Simulation summary

Within r²SCAN, Sb substituting for Sn in Nb6FeSn2 (P31m) (1 in 6) is found to have a density of states within about 0.4 eV of the Fermi level of 0.694 states/eV per atom.

Co2HfSi2 (#69) was studied in HISS+SOC, where its density of states within about 0.4 eV of the Fermi level equals 0.263 states/eV per atom.

Within MGGAC, a neutral Lu monovacancy in LuNi4Cd (#216) (24 atoms per supercell) is found to have a density of states within about 0.4 eV of the Fermi level of 0.959 states/eV per atom.

Substitutional Se on the Te site (site 2 of 2) in In4SbTe3 (#139) (substituted fraction x = 1/12) was studied in HSE, where its density of states within about 0.4 eV of the Fermi level equals 0.306 states/eV per atom.

Within rVV10, niobium disulfide (#8) is found to have a density of states within about 0.4 eV of the Fermi level of 0.735 states/eV per atom, a shear modulus (Hill average) of 25.10 GPa, a Young's modulus (Hill average) of 64.80 GPa and a Poisson's ratio (Hill average) of 0.291.

Within r²SCAN, a neutral Sn monovacancy (site 3 of 4) in CdSn7O8 (#25) (32 atoms per supercell) is found to have a density of states within about 0.4 eV of the Fermi level of 0.126 states/eV per atom.

Within r2SCAN+D3(BJ), a neutral Si interstitial in Zr2IrPt3Si4 (P-4m2) (40-atom cell) is found to have a density of states within about 0.4 eV of the Fermi level of 0.253 states/eV per atom.

Within HSE, substitutional Cd on the Mo site in D019 MoCo3 (substituted fraction x = 1/6) (remark: doubtful: the cell isn't fully relaxed) is found to have a density of states within about 0.4 eV of the Fermi level of 0.473 states/eV per atom, a spin polarisation near the Fermi level of 3.71 %, a net spin moment of the cell of 34.27 μB and a largest spin moment on one atom of 2.090 μB.